First-principles data

monoclinic HfO₂ in P2₁/c, monoclinic, rhenium incorporated on the hafnium sublattice (ReHf), net magnetization 0 μB (q = +3), 1 μB (q = +2) by r²SCAN -> ΔQ (+3/+2) 1.81 amu^½ Å, max. atomic displacement, +3/+2 0.11 Å